r²SCAN gives an Al–Ta defect pair (AlZr–TaZr) in m-zirconium(IV) oxide (in the q = 0 charge state) (remark: such values missed their lab check) an initial-state O 1s core-level binding energy shift relative to the pristine crystal for an atom 3.0 Å from the defect center of -0.30 eV, an O 1s binding energy shift from the defect-free crystal in the initial-state approximation, for one atom 3.1 Å from the defect centre (lower value of 2 site types at this distance) of -0.21 eV, an initial-state O 1s core-level binding energy shift relative to the pristine crystal for an atom 3.1 Å from the defect center (higher value of 2 inequivalent site types at that distance) of 0.33 eV, an initial-state O 1s core-level binding energy shift relative to the pristine crystal for an atom 3.2 Å from the defect center of 0.12 eV, an initial-state O 1s core-level binding energy shift relative to the pristine crystal for an atom 3.7 Å from the defect center of -0.19 eV and an initial-state O 1s core-level binding energy shift relative to the pristine crystal for an atom 3.8 Å from the defect center of 0.18 eV.